Task: estimate the PBE+D3(BJ) result for a neutral Ge vacancy (site 2 of 2) in Ge3SiO8 (C2) (24 atoms per supercell, pure elements as reference) (remark: doubtful: it includes the strain energy of another functional's geometry).
Answer: formation energy 8.36 eV

Task: estimate the DFT (PBE) result for ZrWN2O2 (Pc).
Answer: static dielectric constant 34.2

Task: estimate the PBE+D4 result for In2SbAs (P-4m2).
Answer: highest zone-centre vibration of the computed cell 197.8 cm⁻¹ and energy of mixing from InAs and InSb in the F-43m structure 20.40 meV/atom

Q: What does r2SCAN+D3(BJ) give for As substituting for S (site 3 of 4) in Mo3ReS8 (Pmm2) (3.12% As) (remark: doubtful: the average over energy may be far from the value at the Fermi level itself, and can even change the other way)?
A: The density of states within about 0.4 eV of the Fermi level is 0.226 states/eV per atom.